Task: estimate the rev-vdW-DF2//r2SCAN+rVV10 result for butanethiol adsorbed on (101) face of α-cristobalite (SiO2) bearing 4.9 OCH3 groups per square nanometer (1.63 nm² cell) (remark: not checked against measurements).
Answer: molecular adsorption energy (negative if bound) -0.41 eV

Q: What does HSE06 give for the V_O–Si_Hf center in monoclinic hafnium oxide (space group No. 14) (charge -1, spin 1/2, on the O site with 3 Hf at a mean 2.08 Å, about C1 symmetry, nucleus: O with 3 Hf at 2.06 to 2.11 Å, 2.83 Å from the atom with the most spin)?
A: The ¹⁷O A_iso is -37.0 MHz, the uniaxial hyperfine constant b of the oxygen-17 nucleus (A∥ = a + 2b) is -3.94 MHz, the ¹⁷O CQ is 1.15 MHz, the asymmetry parameter of the electric-field-gradient (EFG) tensor is 0.36, the spin-up minus spin-down electron count in the atom's Voronoi cell is 0.044 electrons and the s-orbital spin population in the atom's PAW sphere is 0.004 electrons.

Task: estimate the RPBE//r2SCAN+rVV10 result for the etch step CH3Cl(g) → CH3 (on 3 Ru) + Cl (on 3 Ru) (CH3Cl breaking its C-Cl bond) on bare Ru(0001) (1.01 nm² cell) (remark: not checked against measurements).
Answer: reactant adsorption energy before reaction (negative means binding) 0.04 eV and reaction energy referenced to the separated reactants -1.43 eV

Q: What does a collision-limit estimate on PBE0-D3(BJ) give for the gas-phase reaction Si(allyl)(OMe)3 → Si(OMe)3 + allyl (remark: not checked against measurements)?
A: The log10 of an upper bound on the high-pressure rate constant in s⁻¹ at 200 °C is -15.8, the log10 of an upper bound on the high-pressure rate constant in s⁻¹ at 300 °C is -9.6 and the log10 of an upper bound on the high-pressure rate constant in s⁻¹ at 400 °C is -5.3.